DFT results

| Compound | Space group | Functional | Result |
|---|---|---|---|
| Ca2US4 | Pbam | r2SCAN meta-GGA | effective hole mass along the crystallographic c axis 1.2 m₀; hole effective mass along [100] 8.0 m₀ |
| monoclinic LiCeCuS₃ | #11 | r2SCAN meta-GGA | hole effective mass along b 1.7 m₀; hole eff. mass (16° from bc-plane normal) 1.8 m₀; hole mass 16° off the c-axis 2.3 m₀ |
| monoclinic SrCa₂MnBr₈ | #10 | r2SCAN+U+rVV10 | mh* at 6° from [101] 4.7 m₀; hole effective mass along b 9.4 m₀ |
| Na2TlCl5 | Cmcm | r2SCAN+rVV10 | effective hole mass along the crystallographic c axis 0.40 m₀; hole effective mass along b 11 m₀ |
| orthorhombic KHf₂N₃ | #63 | r2SCAN meta-GGA | effective hole mass along the crystallographic c axis 0.80 m₀; hole effective mass along b 1.4 m₀; hole effective mass along [100] 1.7 m₀ |
| monoclinic Tl₃Ce₂NdS₆ | #12 | r2SCAN+rVV10 | hole effective mass along [100] 36 m₀; hole effective mass along b 36 m₀ |
| Ge2SiAs3 | C2/m | r2SCAN+rVV10 | hole effective mass along [100] 0.21 m₀; hole effective mass along b 0.65 m₀; effective hole mass along the ab-plane normal 3.9 m₀ |
| orthorhombic SrYCuTe₂Se | #63 | r2SCAN+rVV10 | hole effective mass along [100] 0.39 m₀; hole effective mass along b 0.70 m₀; effective hole mass along the crystallographic c axis 0.98 m₀ |
| tetragonal SrZn₂P₂ | #139 | r2SCAN meta-GGA | mh (∥ ab) 1.5 m₀; effective hole mass along the crystallographic c axis 0.17 m₀ |
| BiSbCl | C2/m | r2SCAN+rVV10 | hole effective mass along b 0.12 m₀; mh* along [101̄] 0.60 m₀; mh* at 17° from [101] 1.2 m₀ |
| monoclinic NiMn₅Cl₁₂ | #12 | r2SCAN+U+rVV10 | hole effective mass along [100] 2.0 m₀; hole effective mass along b 2.0 m₀ |
| orthorhombic Sr₂PtO₄ | #55 | r2SCAN meta-GGA | hole effective mass along b 1.5 m₀; effective hole mass along the crystallographic c axis 2.0 m₀; hole effective mass along [100] 4.3 m₀ |
| monoclinic PdN₂F₂ | #12 | r2SCAN+rVV10 | hole effective mass along [100] 1.8 m₀; hole effective mass along b 3.3 m₀ |
| rhombohedral PaMo₆S₈ | #148 | r2SCAN meta-GGA | mh (∥ ab) 3.0 m₀; effective hole mass along the crystallographic c axis 3.0 m₀ |
| monoclinic SrLa₂RhO₆ | #14 | r2SCAN meta-GGA | hole effective mass along b 2.2 m₀; hole mass 3° off the c-axis 2.4 m₀; hole eff. mass (3° from bc-plane normal) 4.4 m₀ |
| trigonal CsAgSnCl₆ | #149 | r2SCAN+rVV10 | mh (∥ ab) 16 m₀ |
| triclinic MgCrP₂O₇ | #2 | r2SCAN+U | effective hole mass along the crystallographic c axis 5.3 m₀ |
| monoclinic CdZnCl₄ | #12 | r2SCAN+rVV10 | hole mass 2° off the c-axis 1.4 m₀; hole effective mass along b 2.2 m₀; hole eff. mass (2° from bc-plane normal) 5.4 m₀ |
| tetragonal CaMn₂F₆ | #136 | r2SCAN+U | mh (∥ ab) 3.8 m₀ |
| KIn2CrF6 | Pnnm | r2SCAN+U | hole effective mass along [100] 2.2 m₀; effective hole mass along the crystallographic c axis 4.2 m₀; hole effective mass along b 4.4 m₀ |
| orthorhombic Ga₅As₂PS₃ | #25 | r2SCAN meta-GGA | hole effective mass along [100] 0.17 m₀; effective hole mass along the crystallographic c axis 1.5 m₀; hole effective mass along b 24 m₀ |
| Sr6Co3ScO12 | P1 | r2SCAN+U | hole effective mass at 6° from the normal to the ab plane 5.8 m₀; hole effective mass at 5° from the b axis 11 m₀ |
| monoclinic C₆H₈CdI₂N₄ | #15 | r2SCAN+rVV10 | hole effective mass along b 0.32 m₀; effective hole mass along the crystallographic c axis 9.1 m₀ |
| orthorhombic Na₂CaZnAs₂ | #26 | r2SCAN meta-GGA | hole effective mass along [100] 0.22 m₀; effective hole mass along the crystallographic c axis 1.0 m₀; hole effective mass along b 17 m₀ |
| triclinic C₁₃H₂₁NaO₄ | #1 | r2SCAN+rVV10 | hole effective mass at 6° from the a axis 18 m₀; mh* (7° from b*) 26 m₀ |
| orthorhombic TmCuB₅O₁₀ | #72 | r2SCAN meta-GGA | hole effective mass along b 4.3 m₀; hole effective mass along [100] 14 m₀; effective hole mass along the crystallographic c axis 18 m₀ |
| monoclinic Rb₃NaCe₂Te₆ | #12 | r2SCAN+rVV10 | hole effective mass at 3° from the normal to the ab plane 10 m₀; mh* perpendicular to that direction 1.9 m₀ |
| triclinic MoSe₆ICl₆ | #2 | r2SCAN+U+rVV10 | mh* at 16° from [101̄] 0.96 m₀; mh* at 13° from [101] 2.8 m₀; hole effective mass at 17° from the b axis 5.5 m₀ |
| tetragonal Sr₃Ti₂O₅F₄ | #139 | r2SCAN meta-GGA | mh (∥ ab) 0.97 m₀ |
| monoclinic MgCo₄O₈ | #12 | r2SCAN+U | hole eff. mass (13° from bc-plane normal) 1.7 m₀; hole mass 13° off the c-axis 3.4 m₀; hole effective mass along b 5.0 m₀ |
| rhombohedral CuPO₃ | #148 | r2SCAN meta-GGA | effective hole mass along the crystallographic c axis 12 m₀ |
| Ba2NdAlO5 | P21 | r2SCAN meta-GGA | hole effective mass along b 4.2 m₀; hole effective mass at 16° from the a axis 31 m₀ |